Calculated properties

hydroxylated α-Al2O3(0001), with 15.3 bridging OH per nm², ordered monolayer of the silanetriol C4H12O3Si (O-H* + R-Si(OH)3 → O-Si(OH)2R* + H2O, R = butyl), 3.41 molecules per nm², 2 per cell by rev-vdW-DF2 (remark: the silanes aren't cross-linked) → number of tail bonds in the gauche conformation 0 per cell, average number of bonds to the surface 1 per molecule, average Si–O bond length (molecule–surface) 1.67 Å
α-cristobalite SiO2(101) surface with a single-silanol density of 4.9 nm⁻², reaction O-H* + Ru(EtCp)2 → O-Ru(EtCp)* + EtCpH (Ru(EtCp)2 = bis(ethylcyclopentadienyl)ruthenium) at a full inhibitor layer of (dimethylamino)trimethylsilane (bound by SiMe3(NMe2) + H* → SiC3H9* + C2H7N; 2.5 per nm²), 1.63 nm² cell, gas at 10 Pa by transition-state theory on HSE06-D3(BJ)//r2SCAN+rVV10 (remark: not checked against measurements; a higher saddle may lie on the way; with estimated vibrations) → log10 of net reaction events per site per second at 150 °C, disregarding competing reactions -44.7, log10 of net reaction events per site per second at 250 °C, disregarding competing reactions -36.8, log10 of net reaction events per site per second at 350 °C, disregarding competing reactions -31.4
a-In-Zn-O (cation ratio In:Zn = 1:3), O atom (bonded to 3 Zn; 2.87 Å from the defect) at an O vacancy (charge +2; the missing O was bonded to 4 Zn; nearest metals Zn at 2.4 Å, Zn at 2.5 Å, Zn at 2.6 Å, Zn at 2.6 Å and Zn at 3.3 Å) by r2SCAN (remark: such values missed their lab check; a learned potential made the glass; includes a lasting rearrangement of the glass) → C_Q (e²qQ/h) of ¹⁷O 4.27 MHz, asymmetry parameter of the nuclear quadrupole interaction 0.79
dmbd adsorbed on Ru(0001), dmbd: 2,3-dimethylbutadiene by RPBE//rev-vdW-DF2 (remark: the same calculation in rev-vdW-DF2 missed its lab check) → energy of adsorption (negative = exothermic) -0.68 eV, reaction energy of formation from gaseous CH4 and gaseous H2 5.83 eV
magnesium- and tin-codoped wurtzite GaN, with 8.33% and 8.33% of cation sites occupied, respectively, stress-free, one quasi-random Ga40Mg4Sn4N48 cell, single domain by LDA (remark: the same calculation in r2SCAN+rVV10 missed its lab check) → d33 piezoelectric coefficient 3.9 pm/V, d31 piezoelectric coefficient -2.0 pm/V, d15 piezoelectric coefficient -4.1 pm/V, film piezoelectric modulus d33,f under substrate clamping, along c 2.85 pm/V
wurtzite Al0.75Sc0.25N containing 8.33 at.% boron relative to total cations, (0001) film at +3% biaxial strain, one quasi-random Al32Sc12B4N48 cell, single domain by r2SCAN+rVV10 (remark: not checked against measurements) → elastic constant C11 272 GPa, elastic constant C12 116 GPa, elastic constant C13 115 GPa, elastic constant C33 177 GPa, elastic constant C44 118 GPa
4.5×10²⁰ cm⁻³ Al-doped SiC (polytype 3C, F-43m, C-site dopant fraction 0.926%), periodic array of neutral dopants, at the undoped r2SCAN lattice, no spin-orbit coupling by TASK on r2SCAN geometries (remark: not checked against measurements) → calculated center of gravity of the minority-spin in-gap impurity band relative to the valence-band maximum 1.33 eV, calculated minority-spin in-gap impurity band minimum (energy above the VBM) 1.28 eV, calculated top of the minority-spin in-gap impurity band relative to the VBM 1.39 eV, degree of filling of the minority-spin dopant band in the forbidden gap 67 %, Al character of the minority-spin in-gap impurity band 19 %, in-gap IB weight on the NN atoms of Al (minority spin, ↓) 30 %
rhombohedral barium metatitanate, substitutional arsenic impurity at the titanium site by r2SCAN → d_min(As–O), q = +1 1.83 Å, off-center displacement of As (charge state +1) 0.09 Å, d_min(As–O), q = -1 1.85 Å, off-center displacement of As (charge state -1) 0.31 Å
gas-phase reaction RuH2(PF3)4 → RuH(PF3)4 + H by optB88-vdW//PBE0-D3(BJ) (remark: not checked against measurements) → molar reaction enthalpy at 298 K 311.5 kJ/mol
a-In-Zn-O (cation ratio In:Zn = 5:1), O atom (bonded to 4 In at 2.17 to 2.48 Å), defect-free, quenched sample 1 by r2SCAN with semicore states (remark: such values missed their lab check; a learned potential made the glass) → C_Q (e²qQ/h) of ¹⁷O -1.94 MHz
TiZn2 Laves phase by optB88-vdW//rev-vdW-DF2 (remark: not checked against measurements) → enthalpy of formation at 298 K (harmonic approximation) -0.186 eV atom⁻¹
bixbyite diindium trioxide, substitutional sulfur impurity at the oxygen site, net spin 0 μB at charge +2 and 1 μB at charge +1 by HISS (remark: a lower electronic state was found; one charge is never the lowest (negative U); the host also self-traps holes; from an extrapolated curve; such barriers missed their lab check, and real ones can be far lower) → nonradiative hole capture barrier in the Marcus approximation, charge state +1 before capture 0.00 eV
fcc Ir(111) / one sheet of h-BN / fcc Ir(111) junction, listed from the bottom up, matched at 13:16:13 surface cells, strained by up to 1.2%, each crystal's close-packed rows turned from the last one's by 14° then 14°, the two leads twinned, taking the sheet's zigzag rows by r2SCAN+rVV10 (remark: an idealized interface) → Q_Bader/A of the lower Ir -0.1 e/nm², net Bader charge per area of the h-BN 0.1 e/nm², Q_Bader/A of the upper Ir -0.1 e/nm²
interstitial H near the interface of orthorhombic Hf0.5Zr0.5O2(100) on amorphous SiO2, 2.7 Å into the amorphous SiO2 from interface 2, bonded to 1 O at charge +1, bonded to 1 Si + 1 Zr at charge -1 by HISS (remark: one site in one model; its depth differs with its charge; the same calculation in HSE06 missed its lab check) → (+1/-1) charge transition level above the VBM of orthorhombic Hf0.5Zr0.5O2 5.21 eV
gaseous WO2S, name: dioxosulfidotungsten by binary-encounter-Bethe (BEB) theory on Hartree-Fock orbitals with an ωB97M-V threshold (remark: not checked against measurements; Hartree-Fock's electronic state may differ from DFT's) → maximum total ionisation cross section by electron impact 10.2 Å², electron energy at the peak of the ionisation cross section 78 eV
Si (elemental silicon), zinc interstitial defect, charge +2 by r2SCAN (remark: such values missed their lab check; one k-point can split like atoms by about 0.3 eV; the frozen core may make Si's shifts 10 to 20% too large) → initial-state Si 2p core-level binding-energy shift relative to the perfect crystal, averaged over 4 atoms 2.5 Å from the defect center 1.05 eV, initial-state Si 2p core-level binding-energy shift relative to the perfect crystal, averaged over 6 atoms 2.8 Å from the defect center 0.91 eV, initial-state Si 2p core-level binding-energy shift relative to the perfect crystal, averaged over 5 atoms 4.5 Å from the defect center 0.53 eV
Cu in Fm-3m, Y on Cu's site at the 1/2⟨110⟩ edge dislocation, Burgers vector 1/2⟨110⟩, line along ⟨112⟩, glide plane (111), one defect per 8.7 Å of line by PBEsol (remark: the same calculation in r2SCAN missed its lab check) → dislocation binding energy Eb (Eb > 0 means attraction) 0.89 eV
amorphous In-Ga-Zn oxide (In:Ga:Zn = 1:4:1), Ga atom (with a share of the trapped electrons; neighbours O at 1.86, 1.88 and 1.90 Å; nearest metal Ga at 2.52 Å; 1.61 Å from the defect) at an O vacancy (charge 0; the missing O was bonded to 3 Ga; nearest metals Ga at 1.6 Å, Ga at 1.7 Å, Ga at 2.4 Å, Ga at 2.8 Å and Ga at 3.2 Å) by HSE06 on r2SCAN geometries (remark: such values missed their lab check; a learned potential made the glass) → ⁷¹Ga C_Q 16.2 MHz, asymmetry parameter of the nuclear quadrupole interaction 0.45
a free-standing (100) film of 4 cation layers cut from polar orthorhombic (Pca21) Hf0.5Zr0.5O2, polar axis c, Hf and Zr in alternate planes, with 2 H2O taken up on each face per 26 Å² cell by r2SCAN+rVV10 (remark: not checked against measurements) → excess energy over the bulk monoclinic (P21/c) polymorph and free H2O molecules at 0 K 19.4 meV per cation, bulk energy of the parent phase with respect to monoclinic P21/c bulk 38.7 meV per cation
interstitial H near the Si(001)/Si3N4 interface, 0.2 Å into the Si from interface 2, bonded to 1 N at charge +1, bonded to 1 Si at charge -1, Fermi level at the VBM of Si, against H2 molecules by HISS (remark: one site in one model; includes a wider rearrangement of the stack; not checked against measurements) → defect formation energy in charge state 0 1.97 eV, defect formation energy in charge state -1 2.15 eV
fluorinated (-111) facet of m-ZrO2 carrying 18.0 F per square nanometre, ligand transfer F* + Ga(NMe2)3 → NMe2* + GaF(NMe2)2, which hands NMe2 to a top Zr atom (originally bonded to 5 F and 3 O), 1.33 nm² cell by RPBE//r2SCAN+rVV10 (remark: r2SCAN+rVV10 missed its lab check on barriers; a higher saddle may lie on the way; a lower path may exist; the starting site has a lower form; the surface is metastable, as it has a lower form) → ΔE‡ relative to the adsorbed state -0.13 eV, TS energy relative to separated reactants 0.52 eV, ETS − E_products(ads) 0.26 eV, overall activation barrier including product desorption (maximum energy increase from any state to a subsequent one) 0.65 eV
the reaction Ir(C2H4)2(Cp)* + H* → Ir(C2H4)2* + CpH* on Ir(211) by optB88-vdW//rev-vdW-DF2 (remark: this method puts whole depositions too far uphill) → ΔE_rxn (species adsorbed separately) -1.81 eV
Si-N bond breaking by acid hydrolysis (H3O⁺, aqueous) in the Si(CH2SiH3)(OH)2-NHSiH3 cluster model of SiCN, 3 further explicit waters, etchant at 1 mol/L, associative path by r2SCAN-D4/SMD//B3LYP-D4 (remark: this method missed its lab check) → ΔGRC relative to isolated reactants (T = 25 °C) 18.4 kJ/mol, Gibbs energy of activation Δ‡G for TS1 measured from the isolated reactants (formation of the Si-O bond, 25 °C) 41.4 kJ/mol, free energy of the adduct intermediate relative to the isolated reactants at 25 °C 27.8 kJ/mol, ΔG‡ of the second TS (Si–N scission with H transfer, 25 °C) measured from the separated reactants 37.3 kJ/mol, free energy of the product complex with respect to the isolated reactants at 25 °C -31.3 kJ/mol
subsurface interstitial O under the Rh(110) surface, 1.6 O atoms/nm², most stable site 2.15 to 4.3 Å deep by rev-vdW-DF2 → largest atomic displacement in the host lattice 0.44 Å, lattice distortion energy of the host 1.89 eV
a-In-Ga-O (cation ratio In:Ga = 3:1), In atom (bonded to 5 O and 1 H; to 5 O without the defect; 2.07 Å from the defect) at interstitial H (charge -1; as H on metal; nearest metals In at 1.8 Å, In at 2.1 Å, In at 3.1 Å, In at 3.5 Å and In at 3.7 Å) by LAK on r2SCAN geometries (remark: such values missed their lab check, which had only other elements; a learned potential made the glass; usually not the lowest form at this charge) → ¹¹⁵In C_Q -137 MHz
amorphous Ta2O5 with 4.7 OH/nm², reaction O-H* + MoO2Cl2 → O-MoOCl2(OH)* at a full inhibitor layer of butylphosphonic acid (bound by BuPO3H2 + OH* → PC4H10O3* + H2O; 4.7 per nm²), less one molecule per cell,, 1.27 nm² cell, gas at 10 Pa by transition-state theory on r2SCAN+rVV10 (remark: not checked against measurements; a surface atom is drawn up, over an unknown barrier; an unconfirmed saddle; one patch of a glass that a learned potential made; the product can fall back, so it assumes a further step that takes 1 s; the reference layer relaxed to a lower form; the slab has a lower form; with estimated vibrations) → log10 of net reaction events per site per second at 250 °C, disregarding competing reactions -14.1, log10 of net reaction events per site per second at 400 °C, disregarding competing reactions -14.1, log10 of net reaction events per site per second at 550 °C, disregarding competing reactions -14.0
the gas-phase ligand exchange TaF5 + AlH3 → TaHF4 + AlH2F by ωB97X-D3(BJ) → ΔS_rxn at 298 K and 1 bar 23.8 J/(mol K), ZPE correction to ΔH_rxn 5.6 kJ/mol
AlN (aluminium nitride), vacant nitrogen site neighboring a hydrogen interstitial defect, charge -1, spin 1/2, about C1 symmetry, nucleus: N with 4 Al at 1.87 to 1.92 Å, 4.8 Å from the atom with the most spin by HSE06 → ¹⁴N principal hyperfine coupling constant (smallest in magnitude) 21.0 MHz, intermediate-magnitude principal value of the ¹⁴N hyperfine tensor 21.2 MHz, principal ¹⁴N hyperfine coupling constant of largest magnitude 27.0 MHz, core-polarization correction to the ¹⁴N Fermi-contact hyperfine coupling -1.45 MHz
MFM capacitor at 0 V (ferroelectric: tetragonal P4mm BaTiO3 (001), both electrodes: V (001)), 16 cation planes thick, ending in TiO2 below and BaO above, bcc V strained to fit the film, abrupt single-domain model, polarized away from the top interface, reached by spontaneous reversal from the opposite polarity, planes counted from the interface that the polarization points away from by r2SCAN+rVV10 (remark: not checked against measurements; the electrode is strained by up to 5.9%) → electronic density of states D(EF) in cation layer 13 0.0033 per eV per cation, electronic density of states D(EF) in cation layer 14 0.23 per eV per cation, electronic density of states D(EF) in cation layer 15 0.0080 per eV per cation, electronic density of states D(EF) in cation layer 16 0.85 per eV per cation
Mo(NtBu)2(NMe2)2 adsorbed on TiN(111), with a full layer of O in the places of the next N, and H on one O in three, coverage 0.62 per nm², intact by r2SCAN+rVV10 (remark: not checked against measurements; an idealized termination; at best metastable, as a reacted form is lower in r2SCAN+rVV10) → adsorption energy, defined as E(adsorbate/surface) − E(surface) − E(free adsorbate) -1.01 eV
bare Mo(110), reaction MoCp2H2 → C10H11Mo* + H* (by C-H scission; MoCp2H2 = bis(cyclopentadienyl)dihydridomolybdenum), 1.12 nm² cell by r2SCAN+rVV10 (remark: this method missed its lab check on barriers) → TS energy relative to separated reactants -3.10 eV
cubic BAs in F-43m, interstitial Mo by r2SCAN with HSE06 band edges (remark: a lower state may be missing; such peaks were too low in GaN) → luminescence band maximum for radiative capture of an electron by the defect with charge +1 1.15 eV